TiTa2WN4 (P3m1), Sb substituting for Ta (site 2 of 2), 25% Sb
functional: HSE06
density of states within about 0.4 eV of the Fermi level: 0.183 states/eV per atom

cubic Rh2MgSi (Fm-3m, no. 225), neutral vacant Rh site, 32-atom cell, from the pure elements
functional: SCAN
remark: doubtful: it includes the strain energy of another functional's geometry
formation energy: 1.67 eV

rhombohedral Rh2La3 (R-3, no. 148), neutral vacant La site (14-fold site), 30-atom cell, Rh-rich
functional: HSE06
remark: doubtful: it includes the strain energy of another functional's geometry
formation energy: -0.57 eV

tetragonal CuKO (I4/mmm, no. 139), substitutional Tl on the K site, 1 in 12
functional: HSE06
remark: doubtful: it includes the strain energy of another functional's geometry
substitution energy: 1.60 eV

monoclinic ZnNa2PH (100) (P2_1/m, no. 11), 12.0 Å film
functional: PET-OMat-S (machine-learned potential)
surface energy: 0.23 J/m2

tetragonal RhZnLaGe2 (100) (I-4m2, no. 119), 4.2 Å film
functional: optB88-vdW
remark: doubtful
density of states within about 0.2 eV of the Fermi level: 0.641 states/eV per atom

Ni2PtAgCu4 (Pmm2)
functional: r2SCAN+rVV10
density of states within about 0.4 eV of the Fermi level: 0.762 states/eV per atom

hexagonal Ni2Nb (10-10) (P6_3/mmc, no. 194), 12.3 Å film
functional: HSE06
theoretical band gap: 0.00 eV

Ca2MnI6 (P-31m), sheet, 2 layers
functional: r2SCAN+rVV10
largest spin moment on one atom: 4.656 μB

orthorhombic Al2GaP3 (110) (Cmc2_1, no. 36), 7.6 Å film
functional: LDA
electron affinity: 3.87 eV

tetragonal Au5MgCa (I-4m2, no. 119)
functional: LDA
remark: doubtful: it includes the strain energy of another functional's geometry
formation energy: -0.52 eV/atom

orthorhombic Ag2SbS3 (Imm2, no. 44)
functional: r2SCAN+SOC
volume: 24.1 Å³/atom

rhombohedral CdZnTe2 (R3m, no. 160), substitutional In on the Zn site, 1 in 7
functional: r²SCAN
remark: doubtful
net spin moment of the cell: 0.500 μB
largest spin moment on one atom: 0.111 μB

AlPtCa, slab model of the (100) surface, about 7 Å thick, with Sn for the outermost Al
functional: LDA
work function: 4.18 eV

cubic Ga12PdY4 (Im-3m, no. 229), neutral interstitial N atom, 34-atom cell
functional: optPBE-vdW
density of states within about 0.4 eV of the Fermi level: 0.288 states/eV per atom

tetragonal Cs5HF4 (I4/m, no. 87), neutral vacant Cs site (next to 4 F and 2 H), 30-atom cell
functional: PBEsol
net spin moment of the cell: 1 μB
largest spin moment on one atom: 0.313 μB